{"compound": "4H-SiC (space group P6₃mc) with 0.781% of the Si atoms replaced by Te (3.8×10²⁰ cm⁻³)", "system": "periodic supercell, dopant charge state q = 0, h site next to 4 C, undoped r2SCAN cell parameters, site point group 3m, SOC not included", "method": "DFT (r2SCAN)", "remark": "not checked against measurements; another form is close in energy, and other methods may prefer it", "calculated mean energy of the impurity band in the gap (above the valence band edge) [eV]": 1.84, "calculated bottom of the impurity band in the gap (above the valence band edge) [eV]": 1.60, "calculated top of the impurity band in the gap (above the valence band edge) [eV]": 1.97, "filling of the impurity band in the gap [%]": 100, "share on Te of the impurity band in the gap [%]": 33, "share on Te's neighbors of the impurity band in the gap [%]": 33}
{"compound": "interstitial O in non-crystalline Ga-Zn oxide of metal ratio Ga:Zn = 5:1", "system": "site optimized at q = 0 to a peroxide unit, with Ga neighbors 1.93 and 1.95 Å from one O and 2.02 and 2.04 Å from the other", "method": "hybrid DFT (HSE06)", "remark": "a learned potential made the glass; not checked against measurements, and a related check on crystals missed; a single hole may be bound too weakly; one site in one model; includes a lasting rearrangement of the glass", "effective correlation energy U [eV]": -0.57}